We ran r²SCAN on Au2CdSiS4 (I-42m) and found that its highest Γ-point phonon frequency of the simulation cell is 481.3 cm-1.

We ran PBEsol on Cu2SiSe3 (Imm2) and found that its highest Γ-point phonon frequency of the simulation cell is 420.9 cm-1.

When Sr3Al2As4 (C2/c) is calculated with r²SCAN, the highest Γ-point phonon frequency of the simulation cell is 346.5 cm-1.

We ran r²SCAN on Ag2HgGeTeS3 (Cm) and found that its highest Γ-point phonon frequency of the simulation cell is 366.0 cm-1 and its formation energy referenced to the I-42m phases of Ag2HgGeS4 and Ag2HgGeTe4 is 11.75 meV per atom.

We ran HSE06 on SrZnCdF6 (P312) and found that its highest Γ-point phonon frequency of the simulation cell is 421.4 cm-1 and its formation energy referenced to the P-31m phases of SrZn2F6 and SrCd2F6 is 6.847 meV per atom.

When Zn2TeS (P1) is calculated with rVV10, the highest Γ-point phonon frequency of the simulation cell is 307.7 cm-1 and the formation energy referenced to the R-3m phases of ZnTe and ZnS is 20.03 meV per atom.

We ran r2SCAN+D3(BJ) on Li2YScI8 (C2/m) and found that its highest Γ-point phonon frequency of the simulation cell is 271.3 cm-1 and its formation energy referenced to the P2/m phases of LiYI4 and LiScI4 is 1.928 meV per atom.

We ran rVV10 on As3P (P-1) and found that its highest Γ-point phonon frequency of the simulation cell is 322.9 cm-1 and its enthalpy of mixing ΔH_mix with respect to pure Cmce phosphorus and Cmce arsenic is 21.95 meV per atom.

When BaAl2B2O7 (R32) is calculated with PBEsol, the highest Γ-point phonon frequency of the simulation cell is 1276 cm-1.

We ran vdW-DF3-opt2 on ZnHgSe2 (Cmmm) and found that its highest Γ-point phonon frequency of the simulation cell is 209.4 cm-1 and its formation energy referenced to the P42/mnm phases of HgSe and ZnSe is 14.74 meV per atom.

When pyrite-type SiO2 is calculated with HSE06, the highest Γ-point phonon frequency of the simulation cell is 843.4 cm-1.

We ran r²SCAN on Sr3CaRh6Mg2 (R3m) and found that its highest Γ-point phonon frequency of the simulation cell is 310.5 cm-1 and its formation energy referenced to the R-3m phases of Ca2Rh3Mg and Sr2Rh3Mg is 5.169 meV per atom.

When ZnIn3PSe4 (P1) is calculated with PBEsol, the highest Γ-point phonon frequency of the simulation cell is 329.2 cm-1.

When Cs2SnPbSb2 (Pm) is calculated with LDA, the highest Γ-point phonon frequency of the simulation cell is 160.9 cm-1.

When Cs2ScBiTe4 (P2/m) is calculated with r²SCAN, the highest Γ-point phonon frequency of the simulation cell is 195.7 cm-1.

We ran r²SCAN on RbPbSbBr4Cl2 (C2) and found that its highest Γ-point phonon frequency of the simulation cell is 215.1 cm-1 and its formation energy referenced to the P312 phases of RbPbSbCl6 and RbPbSbBr6 is -0.961 meV per atom.

We ran r²SCAN on K2Rb2SeSO6 (P3m1) and found that its highest Γ-point phonon frequency of the simulation cell is 959.8 cm-1.

When Zn2CdAl3Bi3Te3 (Cm) is calculated with PBEsol, the highest Γ-point phonon frequency of the simulation cell is 298.1 cm-1 and the formation energy referenced to the R3m phases of CdAlBiTe and ZnAlBiTe is -1.656 meV per atom.

We ran SevenNet-0+D3(BJ) (machine-learned potential) on LiAg3TiSe3S (R3m) and found that its highest Γ-point phonon frequency of the simulation cell is 372.1 cm-1.

When scheelite LuNbO4 (I4_1/a) is calculated with SevenNet-l3i5 (machine-learned potential), the highest Γ-point phonon frequency of the simulation cell is 759.0 cm-1.

When Al3Ga2N4P (Imm2) is calculated with r²SCAN, the highest Γ-point phonon frequency of the simulation cell is 749.5 cm-1 and the formation energy referenced to the Imm2 phases of Al5N4P and Ga5N4P is -9.169 meV per atom.

We ran r²SCAN on Na3AgBr3I (Cm) and found that its highest Γ-point phonon frequency of the simulation cell is 177.2 cm-1 and its formation energy referenced to the I-42m phases of Ag4Br3I and Na4Br3I is 1.852 meV per atom.

We ran HSE06+D3 on BeS (P4/nmm) and found that its highest Γ-point phonon frequency of the simulation cell is 713.7 cm-1.

When Si4Ge3C (Cm) is calculated with PET-MAD-S 1.6 (machine-learned potential), the highest Γ-point phonon frequency of the simulation cell is 710.4 cm-1 and the formation energy referenced to the C2/m phases of SiGe and SiC is 155.4 meV per atom.